First-principles data

the product complex of the gas-phase ligand exchange Ni(CH2CHCH2)2 + GeH4 → NiH(CH2CHCH2) + GeH3CH2CHCH2, singlet by ωB97X-D3(BJ) => distance between the Ge and C atoms that become bonded in the reaction 1.96 angstrom, Mayer bond index of the Ge-C bond that the reaction creates 0.99
Ga3AlP4 in P-43m, Rh on Ga's site, an ordered alloy by G0W0 from r²SCAN + r²SCAN relaxation energies (remark: less sure for a partly filled d or f shell; a charge may not be stable; a lower state may be missing; not converged with the cell's size; not checked against measurements) => (+2/+1) CTL above the VBM 0.18 eV
clean Ru(0001), Co atom (bonded to 4 C and Co, and to 2 Ru of the surface; one of 2 alike) of intact adsorbed dicobalt hexacarbonyl tert-butylacetylene, at a coverage of 0.63/nm² by r²SCAN ΔSCF on r²SCAN+rVV10 geometries (remark: not checked against measurements; partly dissociated, with a bond stretched by over 18%; less sure for a transition metal in a compound) => core-level Co 2p3/2 binding-energy shift (relative to Co bonded to 5 C and Co in gaseous CCTBA, after adding the adsorbate-free surface's work function) -2.62 eV, initial-state part of the Co 2p3/2 shift (relative to Co bonded to 5 C and Co in gaseous CCTBA, after adding the adsorbate-free surface's work function) -0.36 eV, final-state (screening) part of the Co 2p3/2 shift (relative to Co bonded to 5 C and Co in gaseous CCTBA, after adding the adsorbate-free surface's work function) -2.26 eV
H–Si(100)-2×1 (two H per dimer, one on each Si), ordered monolayer of the alkene C9H10 (Si-H* + R-CH=CH2 → Si-CH2CH2R*, R = benzyl), grafting density 3.38 molecules/nm², 2 per simulation cell by r²SCAN+rVV10 on rev-vdW-DF2 geometries (remark: not checked against measurements) => SAM formation energy per molecule vs the unfunctionalized surface and gas-phase precursor (negative if exothermic) -1.90 eV
reaction Mo((CH3)3CN)2(N(CH3)2)2* → Mo((CH3)3CN)(N(CH3)2)2* + (CH3)3CN* on Mo(321) precovered with 1.8 (CH3)3CN per nm², slab cell with a surface area of 1.67 nm² by rev-vdW-DF2 (remark: this method missed its lab check on clean surfaces' barriers; the clean surface's value is doubtful) => ETS(covered) − ETS(clean), both relative to the gas phase 1.43 eV
4H-silicon carbide in #186, Ti–Si complex (Ti_{Si}–Si_{C}), charge-state-specific ground-state geometry by DFT-r2SCAN (remark: not checked against measurements) => relaxation volume of the defect with charge +1, electron chemical potential at the VBM 18.3 Å^3, relaxation volume in charge state +1 with the Fermi level at the conduction band minimum 18.7 Å^3, biaxial strain coefficient of the formation energy ((001) plane, tensile strain positive) in charge state +1, Fermi energy at the valence-band maximum -721 meV/%, dE_f/dε (uniaxial stress ∥ [100], tensile ε > 0, q = +1, EF = E_VBM) -288 meV/%
neutral aqueous hydrolysis of Sc(OH)2(H2O)–OSc(OH)2(H2O) (a cluster mimicking Sc2O3) at the Sc–O bond, 3 extra explicit H2O, pure water, hydrolysis reaction by ωB97M-V/C-PCM//B3LYP-D4 (remark: this method missed its lab check; the metal has fewer neighbors than in many solids, so may react far more easily than its film; the metal may hold too few waters; ωB97M-V's barriers on metals are below measured ones; forms with a further bridge, which can be much lower, were left out) => ΔG‡ at 25 °C (maximum rise in G from the reactants or any prior minimum) 38.6 kJ mol⁻¹, log₁₀(k_TST/s⁻¹) per bond (pure H₂O, 25 °C) 6.0
isolated silver adatom on the (100) surface of copper subjected to 3% tensile biaxial strain by DFT-PBEsol (remark: the same calculation in r2SCAN+rVV10 missed its lab check on metal adatoms) => adatom adsorption energy, E_ads = E(slab+atom) − E(slab) − E(atom) -2.809 eV
tungsten in #229, periodically ordered alloy containing 1 Ir_W per 16 W lattice sites, W15Ir cell in Pm-3m, no net charge, uniaxial-stress tension in [100], other stress components zero by DFT-r2SCAN => lateral strain in the [010] direction at 15% elongation -4.9 %
amorphous ternary oxide containing indium and zinc in a mole ratio of 1 to 5, O atom (bonded to 1 In and 3 Zn; 2.75 Å from the defect) (the lower in shift of 2 such) at an O vacancy holding two H (charge 0; as two H on metals; the missing O was bonded to 4 Zn; nearest metals Zn at 1.9 Å, Zn at 1.9 Å, Zn at 2.3 Å, Zn at 2.4 Å and Zn at 3.1 Å) by DFT-r2SCAN (remark: not checked against measurements; a learned potential made the glass; with the core hole its sign may differ) => initial-state O 1s core-level shift (CLS) from the mean O binding energy in the defect-free film -0.18 eV, initial-state O 1s core-level binding energy shift relative to the same atom in the defect-free structure -0.16 eV
IGZO in #10, W–N complex (W_{In}–N_{O}), Ga and Zn ordered in rows, charge +1, spin 1/2, on the In site with 6 O at a mean 2.19 Å and the O site with 1 Ga and 3 In at a mean 2.15 Å, about Cs symmetry, nucleus: W with 1 N at 1.80 Å and 5 O at 2.02 to 2.33 Å, part of the defect and with the most spin by DFT-HSE06 (remark: transition-metal guests' couplings missed their lab check; sensitive to the k-mesh; much of the isotropic part may be the PAW potential's error; the PAW potential made test molecules' isotropic parts too large; rough, as it's sensitive to the k-mesh; the orbital term is left out, and may be large; the isotropic part lacks core polarization; in a test radical the isotropic part was over 25% off the all-electron value) => ¹⁸³W hyperfine tensor principal value of smallest magnitude -53.9 MHz, ¹⁸³W hyperfine tensor principal value of intermediate magnitude -61.1 MHz, largest-magnitude ¹⁸³W HFC principal component -156 MHz
Si2H6* dissociation to SiH3SiH2* + H* over I-precovered (5.9 nm⁻²), Si-terminated C54-TiSi2(111), slab cell with a surface area of 1.36 nm² by harmonic transition-state theory on r²SCAN+rVV10//rev-vdW-DF2 (remark: the same calculation in rev-vdW-DF2 missed its lab check on clean surfaces' barriers; the layer has a lower arrangement that the search missed; the surface itself rearranges; the layer rearranges into a higher form than its reference, and a lower one may exist) => log10(kf/s⁻¹) at 200 °C 5.3, log10(kf/s⁻¹) at 300 °C 6.3, log10(kf/s⁻¹) at 400 °C 7.0